rhombohedral PdSrH6 (R-3m, #166) was studied in PBEsol+SOC, where its enthalpy of formation equals -0.33 eV atom⁻¹.
monoclinic AlCuTe2 (Pm, #6) (at 2 GPa) was studied in HSE06+D3 (remark: doubtful), where its lowest optical phonon frequency at Γ (imaginary shown as negative) equals 37.71 cm^-1.
Within PET-OMat-S (machine-learned potential), rhombohedral Sn2Au (R-3m, #166) (+0.75% shear strain between [11-20] and [0001]) is found to have an E_strain of 0.018 meV/atom and a shear stress of 0.022 GPa.
Within r²SCAN, B3PAsSb (P3m1) (-2.25% biaxial strain in the (0001) plane, other dimensions held) (remark: without LO-TO splitting) is found to have a top zone-centre optical mode of 811 cm^-1.